the reaction TiH(NH)F* → TiH(NH)* + F* on N/Ti-terminated TiN(100) by r2SCAN+rVV10//rev-vdW-DF2 (remark: this method puts whole depositions too far uphill) => reaction energy E_rxn, non-interacting separate adsorbates 1.21 eV
a-HfO2 with a surface OH coverage of 6.7 per nm², dichlorobis(cyclopentadienyl)hafnium adsorbed on a full inhibitor layer of aniline (bound by aniline + OH* → C6H6N* + H2O; 4.2 per nm²), in-plane cell area 1.19 nm², pressure of the gas 10 Pa by transition-state theory on rev-vdW-DF2//r2SCAN+rVV10 (remark: not checked against measurements; one patch of a glass that a learned potential made; with estimated vibrations) => log10(θ) at adsorption-desorption equilibrium for the intact molecule, 250 °C, reactions ignored -8.6
the gas-phase dissociative ionization e⁻ + TiCl(NH2) → TiCl + NH2⁺ + 2 e⁻ by CCSD(T)//ωB97X-D3(BJ) (remark: not checked against measurements) => thermochemical onset at 0 K 15.32 eV
Al(dmap) adsorbed on Al-terminated θ-CuAl2(001) precovered with 10.9 O per nm², 1.46 nm² cell, dmap: 1-dimethylamino-2-propoxide by rev-vdW-DF2 (remark: the surface itself rearranges; the layer rearranges into a lower form than its reference; the layer has a lower arrangement that the search missed; may include a further rebuilding of the surface) => shortest aluminum-aluminum bond from adsorbate to surface 2.63 angstrom, d_min(O–Al), adsorbate O to surface Al 1.93 angstrom, longest C-C bond length in the adsorbate 1.53 angstrom, intramolecular Al–O bond length of the adsorbed species 1.86 angstrom, intramolecular C–O bond length of the adsorbed species 1.43 angstrom, intramolecular Al–N bond length of the adsorbed species 2.07 angstrom
cyclo[C(C(CH2)2)CCHC(CH3)CHCH]* + O* → cyclo[C(C(CH)(CH2))CCHC(CH3)CHCH]* + OH* on Ru(10-15) by optB88-vdW//rev-vdW-DF2 (remark: the same calculation in rev-vdW-DF2 missed its lab check) => activation energy E_a (reference: reactants adsorbed separately) 1.43 eV
alpha-aluminum(III) oxide, In_{Al}, charge -1, spin 1/2, about C3 symmetry, nucleus: Al with 6 O at 1.85 to 1.99 Å, 4.84 Å from the atom with the most spin, mean of 3 alike by hybrid DFT (HSE06) (remark: this charge is never the stable one; the isotropic part lacks core polarization) => a_iso(²⁷Al) 11.6 MHz, b(²⁷Al) = (A_∥ − A_iso)/2 0.34 MHz
aluminium (Al) [#225], N_i-O_i defect pair, 108-site supercell, N–O distance 3.24 Å, no shared host neighbors, N coordinated by 4 Al and O by 4 Al by RPBE on rescaled r2SCAN geometries (remark: not checked against measurements; takes r2SCAN's k-mesh correction, which is too large for this functional; the interaction reaches far, so further shells and periodic images may matter) => pair binding energy (positive when binding is favorable) 0.097 eV
gas-phase dissociative electron attachment e⁻ + SiCl(OMe)2 → SiCl(OMe)⁻ + OCH3 by CCSD(T)//ωB97X-D3(BJ) (remark: not checked against measurements) => thermochemical onset at 0 K 2.48 eV
clean w-ZnO(10-10), reaction Zn* + 2 CH3OH(g) → Zn vacancy holding 2 H + Zn(OCH3)2(g) at a top Zn atom (originally bonded to 3 O), 1.34 nm² surface cell by RPBE//r2SCAN+rVV10 (remark: r2SCAN+rVV10 missed its lab check on which materials etch) => total reaction energy per atom removed 0.44 eV
reaction Ir(acac)(CO)2* → Ir(CH3C(O)CC(CH3)O)(CO)2* + H* on Ir(111) precovered with 7.4 Si per nm², 1.61 nm² cell, acac: acetylacetonate by harmonic transition-state theory on optB88-vdW//rev-vdW-DF2 (remark: the same calculation in rev-vdW-DF2 missed its lab check on clean surfaces' barriers; may be too fast, as any rise to the separated fragments isn't counted) => lg(k_fwd/s⁻¹) at 200 °C 1.6, lg(k_fwd/s⁻¹) at 300 °C 3.8, lg(k_fwd/s⁻¹) at 400 °C 5.3, log₁₀ of the surface reaction probability per collision from the gas phase at 300 °C 0.0
O dangling bond (backed by one Si) with added H near the interface of SiO2 on Si0.75Ge0.25(001) strained to Si, 5.4 angstroms inside the SiO2 (amorphous) from interface 1 by DFT (r2SCAN) (remark: one site in one model; shallow levels aren't counted; a lower structure may be missing) => charge state stable throughout the band gap of Si0.75Ge0.25 0.00 e
Σ5 (310)[001] symmetric tilt grain boundary in CsCl-type IrAl by LAK + Landauer transport (remark: the same calculation in r2SCAN missed its lab check on pure metals' clean boundaries) => specific resistance (resistance × area) 6.54 fΩ m², mean electron reflectance 65.1 %, Landauer conductance per unit area 0.09942 ×10¹⁵ S/m²
pristine W(110), N atom (in C8H24N4Ta; bonded to 2 C and Ta) of reacted Ta(NMe2)5 (split into C8H24N4Ta (on W) and C2H6N (on W)), adsorbed at a surface density of 0.88 × 10¹⁴ per cm² by r2SCAN on r2SCAN+rVV10 geometries (remark: other products may be lower; the hole is probably overscreened in this small cell; a charge-transfer final state, so the main line may lie higher) => final-state Bader charge of N, including the core-hole charge -1.18 e, adsorbate Bader electron gain in the core-hole state (overstates charge transfer) 0.85
the first intermediate in the aqueous cleavage of the Si-N bond of Si(NH2)3-NHBH2 (a cluster model of SiBN) by H3PO4, 3 further explicit waters, etchant at 1 mol/L, associative path; at this point: adduct by B3LYP-D4/C-PCM => Si–N distance to the leaving group 1.755 angstrom, new-bond length d(Si–O) 1.668 angstrom, ∠(new ligand–central atom–leaving group) 112 deg
unsupported 8-cation-layer (110) slab cleaved from ferroelectric o-Hf0.5Zr0.5O2 (Pca21), unpassivated surfaces, -1.5% equibiaxial strain, polar direction c, Hf and Zr ordered in alternate layers by one-shot HSE06 on r2SCAN+rVV10 orbitals and geometries (remark: not checked against measurements; the k-mesh can miss a band edge) => VBM depth below the mean vacuum level of the two faces 6.42 eV, average electron affinity (EA) of the top and bottom surfaces 1.31 eV, theoretical E_g (counting any surface states) 5.12 eV
an isolated pair of neutral K and Y atoms, lowest electronic state found, spin-unrestricted by scalar-relativistic Hartree-Fock (remark: unlike r2SCAN's) => number of excess majority-spin electrons at a distance of 0.5 Å 2, number of excess majority-spin electrons at a distance of 0.9 Å 4, number of excess majority-spin electrons at a distance of 1 Å 4, number of excess majority-spin electrons at a distance of 1.1 Å 6, number of excess majority-spin electrons at a distance of 1.2 Å 4, number of excess majority-spin electrons at a distance of 1.3 Å 2